With RPBE//rev-vdW-DF2, we obtain for the decomposition of SiH2Cl2* to SiHCl2* + H* over silicon-terminated TaSi2(10-12) with preadsorbed bromine (7.9 atoms/nm²) (slab cell with a surface area of 1.53 nm²) (remark: not checked against measurements; the surface itself rearranges; an adsorbed state may be short-lived; it may split as it lands; the layer rearranges into a higher form than its reference, and a lower one may exist; the layer has a lower arrangement that the search missed; may include a further rebuilding of the surface) a reaction energy (each species adsorbed separately) of 1.48 eV. Calculations on the reactant complex of the gas-phase ligand exchange PtH(CH3)(cod) + AlH3 → PtH2(cod) + AlH2(CH3) (singlet; cod: 1,5-cyclooctadiene) with PBE0-D3(BJ)//ωB97X-D3(BJ) (remark: not checked against measurements) yield an enthalpy at 298 K relative to the separated reactants of -117.3 kJ/mol. With transition-state theory on r²SCAN+rVV10 with PBEsol's prefactor, we obtain for a single niobium adatom at a close-packed step of V(110) (remark: this method missed its lab check on barriers; the prefactor is assumed, and may be tenfold off) a rate per path of descending the step by exchange (25 °C) of 2.7e+07 s⁻¹, a rate per path of descending the step by exchange (100 °C) of 2.5e+08 s⁻¹, a rate per path of descending the step by exchange (250 °C) of 3.3e+09 s⁻¹ and a rate per path of descending the step by exchange (400 °C) of 1.4e+10 s⁻¹. With ωB97M-V/SMD//B3LYP-D4 with no outer waters, we obtain for the aqueous conversion of [WO2(H3SiO4)2(OH)]⁻ (distorted trigonal bipyramidal, singlet, ligand bound by 2 O, protonated at O ×6) to [WO2(H2SiO4)(H3SiO4)(H2O)]⁻ (octahedral, singlet, ligand bound by 3 O, protonated at O ×5) (balanced by liquid water; ligand, in any protonation state: silicate) (remark: not checked against measurements) a standard Gibbs energy change at 25 °C of 12.8 kJ/mol. Calculations on a Ti atom (in Cl3Ti; bonded to 3 Cl, and to 2 Ge of the surface) of the adsorbed product of the step TiCl4 → TiCl3* + Cl* on bare Ge(100) in the p(2×2) buckled-dimer reconstruction (0.78 nm⁻² coverage) with r²SCAN ΔSCF on r²SCAN+rVV10 geometries (remark: not checked against measurements; the product may have lower forms; less sure for a transition metal in a compound) yield an initial-state part of the Ti 2p3/2 shift (relative to Ti bonded to 4 Cl in gaseous TiCl4) of -1.05 eV. With PBEsol on HSE06 geometries, we obtain for a defect pair of Nb incorporated on the Hf sublattice and interstitial F in monoclinic hafnia (charge -1, spin 1/2, about C1 symmetry, nucleus: F with 2 Hf at 2.14 to 2.25 Å, 4 O at 2.26 to 2.46 Å and 1 Nb at 2.50 Å, part of the defect, 2.5 Å from the atom with the most spin) a net spin on the atom (in its Voronoi cell) of 0.013 electrons. With HSE06 on r²SCAN geometries, we obtain for a Ga atom (neighbours O at 1.82, 1.85 and 1.88 Å; nearest metal Ga at 2.91 Å; 1.63 Å from the defect) with the most spin in its sphere at an O vacancy (charge +1; the missing O was bonded to 3 Ga; nearest metals Ga at 1.6 Å, Ga at 2.1 Å, Ga at 2.2 Å, Ga at 3.1 Å and Zn at 3.3 Å) in Ga-Zn-O in the amorphous phase (Ga:Zn at. ratio 2:1) (remark: a learned potential made the glass; this form is never the stable one in HSE06) a net s spin on the atom (in its PAW sphere) of 0.117 electrons, a net p spin on the atom (in its PAW sphere) of 0.126 electrons and a net d spin on the atom (in its PAW sphere) of 0.007 electrons. With ωB97M-V/SMD//B3LYP-D4 with 12 explicit outer waters plus a DLPNO-CCSD(T) correction found without them, we obtain for the aqueous equilibrium [Zr(OH)4(H2O)2] + C5H9NO2 ⇌ [Zr(C5H8NO2)(OH)3(H2O)] + 2 H2O (ligand, in any protonation state: L-prolinate) (remark: not checked against measurements, and ωB97M-V/SMD's mean absolute error on binding constants is 2.5 log units) a log10 of the equilibrium constant at 25 °C of 1.4. Calculations on an O atom (bonded to 3 In and 1 Zn; 3.68 Å from the defect) at interstitial H (charge +1; as a hydroxyl; nearest metals Ga at 2.4 Å, In at 2.6 Å, Ga at 2.6 Å, In at 2.9 Å and In at 2.9 Å) in amorphous indium gallium zinc oxide with an atomic ratio of In:Ga:Zn = 3:1:1 with r2SCAN meta-GGA (remark: not checked against measurements; a learned potential made the glass; without the cell's charged background, about 0.2 eV higher per unit of positive charge; with the core hole its sign may differ) yield an initial-state O 1s binding-energy shift (relative to its element's mean in the defect-free film) of -0.05 eV and an initial-state O 1s binding-energy shift (relative to the same atom without the defect) of 0.08 eV. With LC-ωPBE-D3(BJ)/SMD//B3LYP-D4, we obtain for the wet-etch step in which aqueous OH⁻ breaks the Ge-Si bond of the SiGe cluster model GeH2(SiH3)-SiH3 (direct mechanism with no adduct intermediate, 2 additional explicit waters, etchant concentration 1 mol/L) (remark: this method missed its lab check; the change with temperature is unreliable; ωB97M-V's barriers for Ge and SiGe are far above those from measured etch rates) a log10 of the Eyring rate per bond in s⁻¹ (80 °C, 1 mol/L of etchant) of -5.2. With r2SCAN meta-GGA, we obtain for Sn incorporated on the Al sublattice in Ti2AlN in P63/mmc a Bader charge of Sn of -1.41 e, a magnetic moment of Sn of 0 μB, a relaxation volume of 3.9 Å³, a shortest Sn-Ti distance of 2.84 Å and a shortest Sn-Al distance of 3.06 Å. Calculations on an In atom (bonded to 5 O; to 6 O without the defect; 2.37 Å from the defect) at an O vacancy holding one H (charge -1; as H on metal; the missing O was bonded to 4 In; nearest metals In at 1.7 Å, In at 2.4 Å, In at 2.5 Å, In at 2.5 Å and Zn at 2.8 Å) in In-Zn-O in the amorphous phase (In:Zn at. ratio 2:1) with r2SCAN meta-GGA (remark: such values missed their lab check, which had only other elements; a learned potential made the glass; it may ionize in a larger cell; metals trap two of the electrons, and in HSE06 such forms are almost never as stable as charge +1; includes a lasting rearrangement of the glass) yield a quadrupole coupling C_Q of ¹¹⁵In of -65 MHz and a field-gradient asymmetry η of 0.58. With r²SCAN on HSE06 geometries, we obtain for a defect pair of Si incorporated on the Zr sublattice and a missing O atom in monoclinic zirconium dioxide in P21/c (charge -1, spin 1/2, on the O site with 3 Zr at a mean 2.09 Å, about C1 symmetry, nucleus: Zr with 6 O at 2.03 to 2.31 Å and 1 Si at 2.77 Å, 2.77 Å from the atom with the most spin) (remark: the isotropic part lacks core polarization; in a test radical the isotropic part was over 25% off the all-electron value) an axial ⁹¹Zr hyperfine coupling b (A∥ = a + 2b) of -9.28 MHz. With TASK on r²SCAN geometries, we obtain for Br-doped cubic ZnS (F-43m) with 6.25% of the S sites substituted (1.6×10²¹ cm⁻³) (periodic neutral impurities, r2SCAN lattice of the undoped host, spin-orbit coupling neglected) (remark: not checked against measurements) a dopant scattering potential for electrons (rms matrix element times cell volume, between states 1.17 Å⁻¹ apart and 1.21 eV from the band edge) of 10 eV Å³. Calculations on the reaction SiH4(g) → SiH3* + H* (dissociative adsorption; SiH3 goes to the N rest atom and H to the In adatom) at an adatom and the nearest rest atom (bare In and bare N) on bare InN(000-1)-2×2 surface with In adatoms (in-plane supercell area 1.30 nm²) with rev-vdW-DF2//r²SCAN+rVV10 (remark: not checked against measurements) yield an adsorption energy before reaction (negative if bound) of -0.56 eV and a reaction energy (from the separated reactants to the product) of -2.87 eV. With detailed balance with unit sticking on RPBE//rev-vdW-DF2, we obtain for CH3NCCH2 adsorbed on η2-CuAl(001) terminated by Al and Cu (axes b < c < a) (remark: the same calculation in rev-vdW-DF2 missed its lab check on binding energies) a log10 of the desorption rate constant in s⁻¹ (200 °C) of 0.6, a log10 of the desorption rate constant in s⁻¹ (300 °C) of 3.8 and a log10 of the desorption rate constant in s⁻¹ (400 °C) of 6.0.